Task: estimate the PBEsol result for tetragonal Co<sub>2</sub>TaTi in P4/mmm (uniaxial [001] strain of -3%).
Answer: cell volume per atom 13.2 A^3/atom

Q: What does PET-MAD-S 1.6 (machine-learned potential) give for hexagonal AgBi in P6<sub>3</sub>/mmc?
A: The cell volume per atom is 25.6 A^3/atom.

Task: estimate the HSE06 result for triclinic Cd<sub>2</sub>Mg<sub>2</sub>S<sub>5</sub>Zn in P1 (ordering with P1 symmetry, 55% of pairs unlike).
Answer: cell volume per atom 23.1 A^3/atom

Q: What does PBEsol give for orthorhombic CoHf<sub>5</sub> in Cmmm?
A: The cell volume per atom is 19.3 A^3/atom.

Q: What does SevenNet-l3i5 (machine-learned potential) give for FeCo3 in Pmmn?
A: The cell volume per atom is 10.7 A^3/atom.

Task: estimate the HSE06 result for rhombohedral HgPb<sub>3</sub>S<sub>5</sub>Zn in R3m.
Answer: cell volume per atom 29.8 A^3/atom

Task: estimate the r2SCAN result for full-Heusler ZrCo2Ga in Fm-3m (-2% biaxial strain in the (001) plane).
Answer: cell volume per atom 13.5 A^3/atom

Task: estimate the r2SCAN result for tetragonal Au<sub>2</sub>CNRh<sub>2</sub>Sr<sub>4</sub> in I4/mmm.
Answer: cell volume per atom 22.4 A^3/atom

Q: What does SOGGA give for tetragonal HgK<sub>2</sub>SiTe<sub>4</sub> in I-42m?
A: The cell volume per atom is 31.3 A^3/atom.

Q: What does MACE-MPA-0 (machine-learned potential) give for Mg2SnSiN4 in I-4 (-2% uniaxial strain along [001])?
A: The cell volume per atom is 12.6 A^3/atom.

Q: What does PBEsol give for trigonal CrN<sub>3</sub>VZr in P3m1 (biaxially strained by -0.75% in the (0001) plane)?
A: The cell volume per atom is 9.5 A^3/atom.

Task: estimate the LDA result for cubic Kr (krypton) in Fm-3m (P = 4.5 GPa).
Answer: cell volume per atom 28.9 A^3/atom

Q: What does PET-OMat-S (machine-learned potential) give for Na2HgBr4 in Cmmm?
A: The cell volume per atom is 31.1 A^3/atom.

Q: What does PBEsol give for WNi2Si2 in I4/mmm?
A: The cell volume per atom is 12.2 A^3/atom.

Task: estimate the HSE06 result for tetragonal AgAlInLiS<sub>4</sub> in I-4.
Answer: cell volume per atom 22.1 A^3/atom

Task: estimate the r2SCAN result for hexagonal CsLa<sub>2</sub>O<sub>4</sub>Rb in P-6m2 (uniaxial [1-100] strain of -1%).
Answer: cell volume per atom 20.3 A^3/atom